Computed values

According to DFT-PBE, Ge1 O6 Si2 in #21 (biaxial ε∥ = +1%, (001) plane) has an elastic strain energy of 0.991 meV per atom and an average in-plane normal stress (+ tensile, − compressive) of 1.073 GPa.
According to PET-MAD-S 1.6 (machine-learned potential), Cd1 S3 Zn2 in #146 (+2% (0001) biaxial strain, out-of-plane dimension fixed) has an elastic strain energy of 7.702 meV per atom and an average in-plane normal stress (+ tensile, − compressive) of 2.821 GPa.
According to SevenNet-l3i5 (machine-learned potential), Cr1 Hf1 N3 Nb1 in #156 (+2% axial strain in the [0001] direction) has an elastic strain energy of 1.319 meV per atom and a uniaxial stress (tension positive) of 2.058 GPa.
According to PET-OMat-S (machine-learned potential), tetragonal lead titanium oxide in #99 (biaxial ε∥ = -1%, (001) plane) has an elastic strain energy of 1.464 meV per atom and an average in-plane normal stress (+ tensile, − compressive) of -1.674 GPa.
According to PET-OMAD-S (machine-learned potential), LiLaAg2 in P4/mmm (-1.6% uniaxial strain along [110]) has an elastic strain energy of 0.328 meV per atom and a uniaxial stress (tension positive) of -0.284 GPa.
According to DFT-PBE, Hf1 Mg1 O8 Ta2 in #5 ([001] axis strained by +1%, remaining dimensions unchanged) has an elastic strain energy of 1.257 meV per atom and a uniaxial stress (tension positive) of 3.923 GPa.
At the DFT-PBE level, BC2P in P2221 (-3.6% uniaxial strain along [100]) shows an elastic strain energy of 17.14 meV per atom and a uniaxial stress (tension positive) of -17.93 GPa.
At the DFT-PBE level, Zn6WTeN8 in Pm (+2.4% uniaxial strain along [001], other dimensions held) shows an elastic strain energy of 5.092 meV per atom and a uniaxial stress (tension positive) of 5.186 GPa.
According to DFT-PBE, Sn2PbSi in Pmm2 (+0.75% biaxial strain in the (001) plane) has an elastic strain energy of 0.672 meV per atom and an average in-plane normal stress (+ tensile, − compressive) of 0.420 GPa.
At the DFT-PBE level, NbTi3O8 in P2/m (+2% biaxial strain in the (010) plane) shows an elastic strain energy of 8.426 meV per atom and an average in-plane normal stress (+ tensile, − compressive) of 6.391 GPa.
According to SevenNet-0+D3(BJ) (machine-learned potential), Ge1 N4 Si2 in #6 (-1% axial strain in the [001] direction) has an elastic strain energy of 0.874 meV per atom and a uniaxial stress (tension positive) of -2.479 GPa.
According to GFN1-xTB (tight binding), Al8 As1 P7 in #25 (+1% axial strain in the [010] direction) has an elastic strain energy of 0.632 meV per atom and a uniaxial stress (tension positive) of 0.916 GPa.
At the DFT-PBEsol level, Cd5ZnS6 in P3m1 (+1% biaxial strain in the (0001) plane, other dimensions held) shows an elastic strain energy of 2.000 meV per atom and an average in-plane normal stress (+ tensile, − compressive) of 1.324 GPa.
At the GFN1-xTB (tight binding) level, a sheet of MoS2 (-1% biaxial strain in its plane) shows an elastic strain energy of 2.176 meV per atom and an average in-plane stress (tensile positive) of -1.101 N/m.
According to DFT-PBE, wurtzite InN in P63mc (-1.5% uniaxial strain along [0001]) has an elastic strain energy of 1.896 meV per atom and a uniaxial stress (tension positive) of -2.418 GPa.
At the PBE+D3(BJ) level, InGa3Se4 in P3m1 (+2% biaxial strain in the (0001) plane) shows an elastic strain energy of 5.926 meV per atom and an average in-plane normal stress (+ tensile, − compressive) of 1.852 GPa.
According to DFT-PBEsol, a sheet of Hf2Zr2Se4Te3S (+2% uniaxial strain along a shortest lattice vector) has an elastic strain energy of 2.800 meV per atom and a σ2D (uniaxial, tensile positive) of 1.107 N/m.
At the DFT-r2SCAN level, rock-salt lithium chloride in #225 (biaxial ε∥ = +4.5%, (110) plane) shows an elastic strain energy of 14.93 meV per atom and an average in-plane normal stress (+ tensile, − compressive) of 2.962 GPa.
At the PET-OMat-S+D3(BJ) (machine-learned potential) level, Hf1 Pt1 S4 in #10 (biaxial ε∥ = +1.6%, (100) plane) shows an elastic strain energy of 4.560 meV per atom and an average in-plane normal stress (+ tensile, − compressive) of 2.157 GPa.
According to DFT-PBE, ScAlN2 in C2/m (-3% uniaxial strain along [001], other dimensions held) has an elastic strain energy of 12.31 meV per atom and a uniaxial stress (tension positive) of -13.49 GPa.
According to CHGNet 0.3.0 (machine-learned potential), cubic barium zirconium oxide in #221 (biaxial ε∥ = +1.6%, (110) plane) has an elastic strain energy of 6.035 meV per atom and an average in-plane normal stress (+ tensile, − compressive) of 3.843 GPa.
According to DFT-PBE, Al2 As4 Ga3 P1 in #160 ([0001] axis strained by +2%, remaining dimensions unchanged) has an elastic strain energy of 3.709 meV per atom and a uniaxial stress (tension positive) of 2.642 GPa.
At the MACE-MPA-0 (machine-learned potential) level, Ce1 Cu9 Mg2 in #194 (biaxial ε∥ = -1%, (11-20) plane) shows an elastic strain energy of 1.496 meV per atom and an average in-plane normal stress (+ tensile, − compressive) of -1.603 GPa.
At the DFT-PBEsol level, Hf1 O3 Zn1 in #161 (+4.5% shear deformation between [11-20] and [0001]) shows an elastic strain energy of 5.792 meV per atom and a τ of 3.616 GPa.
According to r2SCAN+D3(BJ), Ga2 In6 Se5 Te3 in #6 (biaxial ε∥ = -2%, (001) plane) has an elastic strain energy of 6.716 meV per atom and an average in-plane normal stress (+ tensile, − compressive) of -1.745 GPa.
According to PET-OMat-S (machine-learned potential), CuCrO2 (copper(I) chromite) in #12 ([001] axis strained by +2.4%, remaining dimensions unchanged) (remark: doubtful) has an elastic strain energy of 7.494 meV per atom and a uniaxial stress (tension positive) of 8.644 GPa.
At the PET-OMat-S+D3(BJ) (machine-learned potential) level, In3GaSe2S2 in P3m1 (-1.2% biaxial strain in the (0001) plane) shows an elastic strain energy of 2.146 meV per atom and an average in-plane normal stress (+ tensile, − compressive) of -1.116 GPa.
According to DFT-PBEsol, Ag2 As1 I1 Pb1 in #156 (biaxial ε∥ = +0.75%, (0001) plane) has an elastic strain energy of 0.604 meV per atom and an average in-plane normal stress (+ tensile, − compressive) of 0.488 GPa.
At the PET-OMat-S (machine-learned potential) level, CuAl2-type Zr2Rh (biaxial ε∥ = -1.5%, (001) plane) shows an elastic strain energy of 4.734 meV per atom and an average in-plane normal stress (+ tensile, − compressive) of -2.402 GPa.
At the DFT-PBE level, B2 Fe1 Ni1 in #31 (+1.5% axial strain in the [100] direction) shows an elastic strain energy of 1.059 meV per atom and a uniaxial stress (tension positive) of 3.795 GPa.
According to DFT-PBE, 2H-indium monoarsenide (-4.5% (0001) biaxial strain, out-of-plane dimension fixed) has an elastic strain energy of 49.83 meV per atom and an average in-plane normal stress (+ tensile, − compressive) of -6.598 GPa.
At the SevenNet-l3i5 (machine-learned potential) level, Ni1 Si2 Ti1 in #123 (biaxial ε∥ = -0.75%, (010) plane) shows an elastic strain energy of 0.923 meV per atom and an average in-plane normal stress (+ tensile, − compressive) of -1.558 GPa.